First-principles data

TmNbO4 (thulium niobate) (space group C2/c) by DFT (r2SCAN) → effective mass of the electron polaron 5.7 mₑ, polaron mass for holes 7.5 mₑ
NiFeO3 (space group R3) by r²SCAN+U → rms atomic displacement of nickel per Cartesian direction at 298 K 0.063 Å, rms atomic displacement of iron per Cartesian direction at 298 K 0.059 Å, rms atomic displacement of oxygen per Cartesian direction at 298 K 0.070 Å
La5FePb3 (space group P63/mcm) by DFT (r2SCAN) → mean spins by Hirshfeld partitioning (Fe) 2.30 μB
CaAuZnGe2 (space group I-4m2) by DFT (r2SCAN) → main component V_zz of the EFG tensor at Au -9.53 ×10²¹ V/m², electric field gradient asymmetry η at the gold nucleus 0.00
tetragonal lanthanum oxychloride (space group P4/nmm), r²SCAN-relaxed geometry by G0W0@r²SCAN, plus r²SCAN's shift by spin-orbit coupling → theoretical lowest direct bandgap 6.44 eV
CaAuIn4 (space group Cmcm) by DFT (r2SCAN) → main component V_zz of the EFG tensor at Au 3.52 ×10²¹ V/m², electric field gradient asymmetry η at the gold nucleus 0.22
SrBiAuTe3 (space group P21/m), 197Au Mössbauer spectrum by r²SCAN+rVV10 → nuclear quadrupole splitting of Au -0.57 mm/s, main component V_zz of the EFG tensor at Au -4.95 ×10²¹ V/m², electric field gradient asymmetry η at the gold nucleus 0.74
Rb2CuAuF6 (space group I4/mmm), 197Au Mössbauer effect by DFT (r2SCAN) → nuclear quadrupole splitting of Au 1.12 mm/s, main component V_zz of the EFG tensor at Au 10.4 ×10²¹ V/m², electric field gradient asymmetry η at the gold nucleus 0.31
Hf6MnGa2 (space group P-62m) by r²SCAN + spin-orbit coupling → magnetocrystalline anisotropy energy per unit volume 0.17 MJ/m³, magnetic anisotropy ΔE 0.18 meV per magnetic atom
VMnCoIr (space group Pmmm), 193Ir Mössbauer spectrum by DFT (r2SCAN) → nuclear quadrupole splitting of Ir 1.84 mm/s, main component V_zz of the EFG tensor at Ir 10.9 ×10²¹ V/m², electric field gradient asymmetry η at the iridium nucleus 0.76
ordered BeGe0.5Si0.5N2 (space group I-4) by DFT (r2SCAN) (remark: signs depend on the cell's orientation) → linear electrooptic coefficient r51 (electronic only) 0.06 pm/V, linear electrooptic coefficient r63 (electronic only) 0.55 pm/V, linear electrooptic coefficient r13 (electronic only) 0.06 pm/V, linear electrooptic coefficient r41 (electronic only) 0.54 pm/V
wurtzite boron phosphide (space group P63mc), B_{i} defect by hybrid DFT (HSE06) (remark: further charges may be stable) → (1-/1+) transition level above the valence band 0.97 eV, (1-/1+) transition level below the conduction band 0.74 eV
Na3Cr2H9 (space group P-3m1) by r²SCAN + spin-orbit coupling → orbital magnetic moment of chromium with spins along c -0.012 Bohr magnetons, Cr orbital moment for magnetization along the a axis -0.012 Bohr magnetons
LaNi4Ag (space group F-43m) by DFT (r2SCAN) → D_sw 655 meV Å², exchange constant A 4.4 pJ/m
PbCrPa2O8 (space group Cmmm) by r²SCAN shifted to the HSE06 gap → direct absorption coefficient at 589 nm 9.3 per μm
NpNBr (space group P4/nmm) by r²SCAN+rVV10 → saturation magnetization 0.58 T, spin polarisation P(E_F) 100 %